DFT results

| formula | symmetry | case | method | remark | VBM depth below vacuum [eV] |
|---|---|---|---|---|---|
| (100)-oriented Na$_{2}$Si$_{2}$O$_{5}$ surface | Pbcn | - | r²SCAN | - | 5.75 |
| (110)-oriented TiRb$_{2}$O$_{3}$ surface | Cmcm | - | r²SCAN+rVV10 | - | 2.80 |
| (102)-oriented GaMg$_{2}$AgS$_{4}$ surface | I$\bar{4}$2m | - | r²SCAN+rVV10 | - | 5.88 |
| Cs4CaI6 | R-3c | (11-20) surface | r²SCAN+rVV10 | - | 5.55 |
| (101)-oriented ordered CaHg$_{0.5}$Zn$_{0.5}$S$_{2}$ surface | I$\bar{4}$2m | - | r²SCAN | - | 5.75 |
| (0001)-oriented SnBi$_{2}$Se$_{4}$ surface | R$\bar{3}$m | - | r²SCAN+rVV10 | - | 5.84 |
| (0001)-oriented LaHBrF surface | R$\bar{3}$m | - | r²SCAN | - | 7.88 |
| AlGeTe | R-3m | (0001) surface | r²SCAN+D4 | - | 5.00 |
| (011)-oriented YSiSe$_{3}$ surface | P2$_{1}$/c | - | r²SCAN+rVV10 | - | 5.81 |
| (130)-oriented ZnMg$_{2}$O$_{3}$ surface | Immm | - | r²SCAN | - | 5.03 |
| (010)-oriented SnKCsS$_{3}$ surface | C2/m | - | r²SCAN | - | 5.45 |
| (100)-oriented Er$_{2}$BaSe$_{4}$ surface | Pnma | - | r²SCAN+rVV10 | 4f levels left out | 4.64 |
| (112)-oriented XeF$_{7}$I surface | I4/m | - | r²SCAN+rVV10 | - | 8.82 |
| (100)-oriented Al$_{2}$SrO$_{4}$ surface | P2$_{1}$/c | - | r²SCAN | - | 4.65 |
| (001)-oriented Ga$_{3}$CuP$_{2}$Se$_{2}$ surface | P$\bar{4}$m2 | - | r²SCAN | - | 5.92 |
| (0001)-oriented Al$_{2}$CaAs$_{2}$O$_{7}$ surface | R32 | - | r²SCAN | - | 5.32 |